First-principles data

PBEsol ΔSCF on r2SCAN+rVV10 geometries gives a surface Ga atom (bonded to 3 As, and to C of the adsorbate; 0.1 Å below the adsorbate-free surface's top heavy atom) beside the adsorbed product of the step AlMe3 → AlMe2* + Me* on clean GaAs(110) surface (coverage 0.74 per nm²) (remark: its lab check passed, but had no case like this; its calibration, in a metal, may not carry over; the product may have lower forms) a core-level Ga 2p3/2 binding energy (from the vacuum level of the adsorbate-free surface, calibrated to one measured line) of 1121.35 eV.
RPBE ΔSCF on r2SCAN+rVV10 geometries gives a Ga atom (bonded to 3 C, and to 3 Co of the surface) of intact adsorbed GaEt3 on pristine cobalt (0001) substrate (coverage 1.19 per nm²) (remark: its lab check passed, but had no case like this; its calibration, in a metal, may not carry over; at best metastable, as a reacted form is lower) a core-level Ga 2p3/2 binding energy (from the Fermi level, calibrated to one measured line) of 1115.65 eV.
r2SCAN ΔSCF on r2SCAN+rVV10 geometries gives a surface Ga atom (bonded to 3 O, and to S of the adsorbate; level with the adsorbate-free surface's top heavy atom; one of 2 alike) beside reacted H2S (split into SH (on Ga) and H (on O)) on adsorbate-free β-Ga2O3(010) (coverage 0.73 per nm²) (remark: its lab check passed, but had no case like this; the surface is metastable, as it has a lower form; its calibration, in a metal, may not carry over; other products may be lower) a core-level Ga 2p3/2 binding energy (from the vacuum level of the adsorbate-free surface, calibrated to one measured line) of 1123.05 eV.
RPBE ΔSCF on r2SCAN+rVV10 geometries gives a Ga atom (in ClGa; bonded to Cl, and to 3 Rh of the surface) of reacted GaCl3 (split into ClGa (on Rh) and 2 × Cl (on Rh)) on pristine rhodium (111) substrate (coverage 1.01 per nm²) (remark: its lab check passed, but had no case like this; its calibration, in a metal, may not carry over; other products may be lower) a core-level Ga 2p3/2 binding energy (from the Fermi level, calibrated to one measured line) of 1116.41 eV.
HSE06 ΔSCF on r2SCAN+rVV10 geometries gives a Ga atom (in C2H6Ga; bonded to 2 C, and to Si of the surface) of reacted GaMe3 (split into C2H6Ga (on Si) and CH3 (on Si)) on unpassivated Si(111) surface in the 2×2 adatom–rest-atom structure (coverage 0.65 per nm²) (remark: its lab check passed, but had no case like this; the real surface's full reconstruction is left out; its calibration, in a metal, may not carry over; other products may be lower) a core-level Ga 2p3/2 binding energy (from the vacuum level of the adsorbate-free surface, calibrated to one measured line) of 1122.05 eV.
r2SCAN ΔSCF on r2SCAN+rVV10 geometries gives a Ga atom (bonded to 3 C, and to 3 W of the surface) of intact adsorbed GaEt3 on pristine tungsten (110) substrate (coverage 0.88 per nm²) (remark: its lab check passed, but had no case like this; its calibration, in a metal, may not carry over; at best metastable, as a reacted form is lower) a core-level Ga 2p3/2 binding energy (from the Fermi level, calibrated to one measured line) of 1115.96 eV.
r2SCAN ΔSCF on r2SCAN+rVV10 geometries gives a surface Ga atom (bonded to 3 As, and to O of the adsorbate; 0.5 Å below the adsorbate-free surface's top heavy atom) beside intact adsorbed O3 on bare In0.5Ga0.5As(110) (coverage 0.69 per nm²) (remark: its lab check passed, but had no case like this; the alloy is an ordered stand-in; its calibration, in a metal, may not carry over; at best metastable, as a reacted form is lower) a core-level Ga 2p3/2 binding energy (from the vacuum level of the adsorbate-free surface, calibrated to one measured line) of 1121.29 eV.
PBEsol ΔSCF on r2SCAN+rVV10 geometries predicts that a surface Ga atom (bonded to H and 3 N; 0.1 Å above the adsorbate-free surface's top heavy atom) beside reacted SiH3(NiPr2) (split into C6H16NSi (on Ga and N) and H (on Ga)) on clean GaN(10-10) surface (coverage 1.01 per nm²) (remark: its lab check passed, but had no case like this; its calibration, in a metal, may not carry over; other products may be lower) has a core-level Ga 2p3/2 binding energy (from the vacuum level of the adsorbate-free surface, calibrated to one measured line) of 1121.93 eV.